Simulation summary

r2SCAN gives Li₂TlBr₂Cl in P-4m2 a G-modulus of 9.4 GPa and an elastic modulus (E) of 25 GPa.
r2SCAN+rVV10 predicts that TlPS₃ in Immm has a G-modulus of 12 GPa and an elastic modulus (E) of 31 GPa.
r2SCAN predicts that Th2Co2Al in C2/c has a G-modulus of 30 GPa and an elastic modulus (E) of 82 GPa.
PBE predicts that Gd₂ReB₆ in Pmma has a G-modulus of 167.6 GPa and an elastic modulus (E) of 391 GPa.
r2SCAN gives Cr₂SiB₂ in Pmmn a G-modulus of 188 GPa and an elastic modulus (E) of 446 GPa.
r2SCAN+rVV10 gives K₃₅PtF₃₉ in P4/m (spin-unpolarized) a G-modulus of 13.5 GPa and an elastic modulus (E) of 35.2 GPa.
r2SCAN gives CsTc₃Sb₅ in P6/mmm a G-modulus of 13 GPa and an elastic modulus (E) of 34 GPa.
r2SCAN+rVV10 predicts that PbSc₂Se₄ in Cmcm has a G-modulus of 30 GPa and an elastic modulus (E) of 79 GPa.
r2SCAN gives Ce₂O₂(CN₂) in P-3m1 a G-modulus of 21 GPa and an elastic modulus (E) of 59 GPa.
r2SCAN gives RhPtBi₃Sb in Cm a G-modulus of 15 GPa and an elastic modulus (E) of 39 GPa.
r2SCAN gives Rh₈Zn₅Te₅ in I4/m a G-modulus of 24 GPa and an elastic modulus (E) of 68 GPa.
r2SCAN+rVV10 predicts that potassium diiodoaurate(I) in I-42m has a G-modulus of 4 GPa and an elastic modulus (E) of 11 GPa.
r2SCAN gives LiCuO2 in C2/m a G-modulus of 49 GPa and an elastic modulus (E) of 125 GPa.
r2SCAN predicts that HgAu₂O₄ in I4₁/a has a G-modulus of 37 GPa and an elastic modulus (E) of 99 GPa.
PBE predicts that zircon-type terbium orthoarsenate has a G-modulus of 53.3 GPa and an elastic modulus (E) of 140 GPa.
r2SCAN gives MgCo6P4 in I4/mmm a G-modulus of 113.5 GPa and an elastic modulus (E) of 287 GPa.